DFT results

1. a free-standing (001) film of 5 cation layers cut from polar orthorhombic (Pca21) Hf0.5Zr0.5O2, polar axis c, Hf and Zr in alternate planes, bare, faces named by its polarization as cut: LDA on r²SCAN+rVV10 geometries (remark: not checked against measurements; the film left that phase as it relaxed, and what it became depends on the search) surface excess energy per unit area relative to the parent crystal, averaged over both sides 1.896 J/m^2, excess energy over the monoclinic bulk crystal (space group P21/c) 669.7 meV per cation, vacuum level difference between the polar faces (positive minus negative) 0.04 eV
2. free-standing (111) slab of polar orthorhombic (Pca21) HfO₂ with 2 cation layers, polar axis [001], clean surfaces, cell relaxed in plane, unrelaxed areas, surfaces named by the polarization before relaxation: r²SCAN+rVV10 (remark: not checked against measurements; the film left that phase as it relaxed, and what it became depends on the search) surface excess energy per unit area relative to the parent crystal, averaged over both sides 1.167 J/m^2, excess energy over the monoclinic bulk crystal (space group P21/c) 862.9 meV per cation, vacuum level difference between the polar faces (positive minus negative) 0.00 eV
3. free-standing (100) slab of nonpolar orthorhombic (Pbcn) ZrO₂ with 6 cation layers, planes indexed in a 5.0 × 5.6 × 5.2 Å lattice, strained by -1.5% along both in-plane axes, bare surfaces: HSE06 on r²SCAN+rVV10 geometries (remark: not checked against measurements; the Pbcn crystal isn't quite a minimum; the film left that phase as it relaxed, and what it became depends on the search) surface excess energy per unit area, averaged over both sides and referenced to the equally strained crystal 1.266 J/m^2, energy difference ΔE relative to the undeformed monoclinic (P21/c) bulk crystal 506.7 meV per cation, absolute difference in E_vac between the top and bottom surfaces 0.01 eV